* formation of trigonal bipyramidal [ReO3Cl(H2O)] (singlet) from distorted octahedral [ReO3Cl(H2O)2] (singlet) in water, equation balanced using liquid H2O: r2SCAN-D4/SMD//B3LYP-D4 with no outer waters (remark: not checked against measurements) standard Gibbs free energy change at 25 °C 6.7 kJ/mol
* amorphous InGaZnO4, Ga atom (bonded to 4 O; 3.33 Å from the defect) at interstitial H (charge -1; as H on metal; nearest metals Zn at 1.7 Å, Zn at 1.8 Å, In at 2.2 Å, Zn at 2.5 Å and In at 3.2 Å): LAK on r2SCAN geometries (remark: such values missed their lab check; a learned potential made the glass; usually not the lowest form at this charge) C_Q(⁷¹Ga) 17.6 MHz
* non-crystalline Ga-Zn oxide of metal composition Ga:Zn = 1:2, O atom (bonded to 2 Ga and 1 Zn; 2.66 Å from the defect) at interstitial H (charge -1; as H on metal; nearest metals Ga at 1.6 Å, Zn at 1.8 Å, Zn at 2.8 Å, Ga at 2.9 Å and Ga at 2.9 Å): LAK on r2SCAN geometries (remark: such values missed their lab check; a learned potential made the glass; usually not the lowest form at this charge) ¹⁷O quadrupolar coupling constant C_Q 5.33 MHz
* chlorine substituting for oxygen in amorphous indium gallium zinc oxide (In:Ga:Zn = 1:4:1), original site bonds O–Ga 1.82 Å, O–Zn 1.96 Å, O–In 2.08 Å, E_F = E_CBM, chemical potentials from ½Cl2 and ½O2: HISS (remark: a learned potential made the glass; not checked against measurements; one site in one model) defect formation energy E^f[X^q] for q = +1 2.75 eV
* zinc-blende boron phosphide (F-43m, no. 216), yttrium atom occupying a boron lattice site (YB), neutral, Y relaxed off-center, defect concentration 1 × 10²⁰ cm⁻³: r2SCAN + T-matrix and Boltzmann transport (remark: this method missed its lab check) mean phonon-defect scattering rate τ⁻¹ at a frequency of 1.5 THz 0.73 ns⁻¹, mean phonon-defect scattering rate τ⁻¹ at a frequency of 2 THz 5.4 ns⁻¹, mean phonon-defect scattering rate τ⁻¹ at a frequency of 3 THz 72 ns⁻¹, mean phonon-defect scattering rate τ⁻¹ at a frequency of 4 THz 110 ns⁻¹, mean phonon-defect scattering rate τ⁻¹ at a frequency of 6 THz 130 ns⁻¹, mean phonon-defect scattering rate τ⁻¹ at a frequency of 8 THz 170 ns⁻¹
* Sc2Os5B4 (scandium osmium boride) (Pbam, no. 55), geometry optimized at the r²SCAN level, axis convention c < a < b: HSE06 + Boltzmann transport with a constant mean free path (remark: the same calculation in r2SCAN missed its lab check; its Fermi surface is small, so slight doping could change this greatly; so anisotropic that a polycrystal's value can lie far from the mean) low-field ordinary Hall constant at 295 K for a field applied along the a direction (positive if hole-like) 97.5 ×10⁻¹⁰ m³/C, ordinary Hall effect (OHE) coefficient in a weak b-axis magnetic field at 295 K (negative for electrons) -91.1 ×10⁻¹⁰ m³/C, R_H (ordinary, B → 0, B ∥ c, T = 295 K, negative if electron-like) -2.94 ×10⁻¹⁰ m³/C, orientationally averaged weak-field ordinary Hall coefficient at 295 K 1.15 ×10⁻¹⁰ m³/C
* SiH2I adsorbed on Ru/Si-terminated CsCl-type RuSi(110): rev-vdW-DF2 (remark: this method missed its lab check) energy of formation from SiH4(g), HI(g) and H2(g) -2.31 eV
* the sublimation 1/2 Ga2(dmae)2Cl4(s) → GaC4Cl2H10NO(g), molecular crystal, space group P21/c, 2 formula units per primitive cell: r2SCAN+rVV10//rev-vdW-DF2 (remark: the same calculation in rev-vdW-DF2 missed its lab check on differences between like compounds) sublimation energy excluding zero-point and thermal contributions 152.6 kJ/mol, molar enthalpy of sublimation at T = 298 K 146.1 kJ/mol
* gaseous BeS⁺, doublet, cation of: beryllium monosulfide: ωB97X-D3(BJ) Hirshfeld partial charge on beryllium 0.89 e, Hirshfeld partial charge on sulfur 0.11 e, spin population (Hirshfeld) of the beryllium atom 0.11, spin population (Hirshfeld) of the sulfur atom 0.89
* encounter complex in the gas-phase protolytic reaction of ZnCl2 with H2O2 yielding Zn(OOH)Cl and HCl, in the singlet electronic state: PW6B95-D3(BJ)//ωB97X-D3(BJ) (remark: not checked against measurements) H(298 K) − ΣH(free reactants, 298 K) -52.6 kJ/mol
* W (Im-3m), (310) surface, unreconstructed, vicinal to (110): LDA on rescaled PBEsol geometries (remark: not checked against measurements) E_surf 4.18 J/m²; vs experimental value: W (Im-3m): mean surface energy 2.9 J/m² (crystal-vapor)
* wurtzite gallium(III) nitride (P6_3mc, no. 186), nickel at an interstitial site (Ni(i)), in the lowest-energy configuration along its migration path: PBEsol (remark: not checked against measurements) lowest principal elastic dipole moment at charge 0 (positive sign: defect expands the lattice) 12.9 eV, intermediate principal elastic dipole component, charge 0 (sign convention: positive = expansive) 14.2 eV, maximum eigenvalue of the elastic dipole tensor P_ij for q = 0 (positive = expansive) 17.1 eV